[r2SCAN meta-GGA] Y3SbS2 (P-3m1): calculated Eg^SOC = 0.00 eV
[r2SCAN+rVV10 shifted to the HSE06 gap] RbAgAuCl6 (P1): RI (long-wavelength limit) = 2.09, electronic part of the relative permittivity (εel) = 4.38, RI at 589 nm = 2.54, Δn (long-wavelength limit) = 0.621, Δn(589 nm) = 1.031, direct optical absorption onset E_onset at 1 μm⁻¹ = 1.66 eV
[r2SCAN meta-GGA] ordered RbCd1.5Zn0.5F6 (R-3m): calculated total gap width in the non-metallic spin channel = 5.11 eV
[r2SCAN meta-GGA] Ir2PtZn6 (P6/mmm): ρλ along the worst axis = 12.5 ×10⁻¹⁶ Ω m²
[r2SCAN meta-GGA] YPdAuSn (F-43m): distance between the nearest gold and tin atoms = 2.97 Å, distance between the nearest palladium and tin atoms = 2.97 Å, distance between the nearest yttrium and palladium atoms = 2.97 Å
[r2SCAN meta-GGA] Na3WO3F3 (R3): electron effective mass = 3.10 m_e
[r2SCAN+rVV10] KTlGeSe3 (C2/m): heat of formation = -0.7 eV per atom
[r2SCAN+rVV10] Ac(SH)S (P2_1/c): energy above the convex hull = 89 meV/atom, cohesive energy Ec = 4.66 eV per atom, density = 4.86 g/cm^3, ΔHf (incl. SOC) = -1.571 eV per atom
[r2SCAN+rVV10] Rb5PdAuO2 (P4/mmm): ρλ along the worst axis = 300 ×10⁻¹⁶ Ω m²
[r2SCAN meta-GGA] ScRh4Si2 (Pnma): Sc 3d orbital occupancy per atom = 1.7, occupied Sc 3d band center relative to the Fermi level = -2.73 eV, Rh 4d orbital occupancy per atom = 8.4, occupied Rh 4d band center relative to the Fermi level = -3.00 eV, Si 3p orbital occupancy per atom = 2.7, occupied Si 3p band center relative to the Fermi level = -4.51 eV
[r2SCAN+rVV10] RbBiGeS4 (P2_1/c): elastic constant C11 = 60.7 GPa, elastic constant C12 = 7.8 GPa, elastic constant C13 = 11.3 GPa, elastic constant C22 = 51.7 GPa, elastic constant C23 = 6.6 GPa, elastic constant C33 = 40.7 GPa
[r2SCAN+U] Ag2NiCrF7 weberite: 300 K effective density of valence-band states NV = 3e+20 cm^-3, separation of the two highest valence bands in the VBM spin channel = 0.00 eV, separation of the valence-band edges of the two spin channels = 0.04 eV
[r2SCAN meta-GGA] Cs2ZnO2 (P2_1/c): heat of formation = -1.4 eV per atom
[r2SCAN meta-GGA] InGaIrO6 (P-31c): distance between the nearest iridium and oxygen atoms = 1.92 Å, distance between the nearest gallium and oxygen atoms = 1.97 Å, distance between the nearest indium and oxygen atoms = 2.19 Å
[r2SCAN shifted to the HSE06 gap] Ca2ZnZrS5 (Cmc2_1): calculated absorption onset energy minus bandgap = 0.42 eV, direct optical absorption onset E_onset at 10 μm⁻¹ = 3.33 eV, direct optical absorption coefficient α at λ = 589 nm = 0.50 per μm, ideal solar cell efficiency η (thickness L = 0.5 μm, direct absorption) = 15.0 %
[r2SCAN meta-GGA] NiCu2Zn2 (Cmmm): shortest Cu–Cu distance = 2.46 Å, distance between the nearest nickel and zinc atoms = 2.50 Å